DFT results

Calculations on ZrO2 (space group P42/nmc) (+4.5% shear strain between [100] and [001]) with PET-OMAD-S+D3(BJ) (machine-learned potential) yield a strain energy per atom of 3.485 meV/atom and a shear stress of 2.188 GPa.
Calculations on In4P3As (space group P3m1) (+0.8% uniaxial strain along [0001]) with GFN1-xTB (tight binding) yield a strain energy per atom of 0.486 meV/atom and a tension-positive uniaxial stress of 0.739 GPa.
Calculations on Hf2GaBi3 (space group P-4m2) ((001) plane strained biaxially by -1.5%) with PET-MAD-S 1.6 (machine-learned potential) yield a strain energy per atom of 4.990 meV/atom and a direction-averaged in-plane stress σ_ip (positive for tension) of -2.281 GPa.
Calculations on Hg4Se3Te (space group R3m) (+1.2% biaxial strain in the (11-20) plane) with r²SCAN yield a strain energy per atom of 1.853 meV/atom and a direction-averaged in-plane stress σ_ip (positive for tension) of 0.807 GPa.
Calculations on montroydite (HgO) ((001) plane strained biaxially by +1%) with r2SCAN+D3(BJ) yield a strain energy per atom of 0.894 meV/atom and a direction-averaged in-plane stress σ_ip (positive for tension) of 0.880 GPa.
Calculations on HfSn4S6Se4 (space group P3m1) ((0001) plane strained biaxially by +1.5%) with r2SCAN+D3(BJ) yield a strain energy per atom of 5.009 meV/atom and a direction-averaged in-plane stress σ_ip (positive for tension) of 2.162 GPa.
With optPBE-vdW, we obtain for Ag2HgGeS3Te (space group Cm) ((001) plane strained biaxially by +1.5%) a strain energy per atom of 1.210 meV/atom and a direction-averaged in-plane stress σ_ip (positive for tension) of 0.512 GPa.
With GFN1-xTB (tight binding), we obtain for ordered Sn0.25Ge0.75 (space group R-3m) (uniaxial strain ∥ [11-20]: +1%) a strain energy per atom of 0.552 meV/atom and a tension-positive uniaxial stress of 0.634 GPa.